At the PBEsol on r2SCAN+rVV10 geometries level, anatase TiO2 with 2 Y for Ti and 1 W for Ti in 16 formula units (lowest arrangement found, stress-free, space group P1, the ideal anatase cell's axes a ≤ b) (remark: not checked against measurements) shows an average BEC of Y along a of 3.97 e, an avg. Y Born effective charge (BEC, bb component) of 4.32 e, a ⟨Z*cc⟩ of Y of 4.42 e, an average BEC of O along a of -3.07 e, an avg. O Born effective charge (BEC, bb component) of -2.97 e and a ⟨Z*cc⟩ of O of -2.65 e.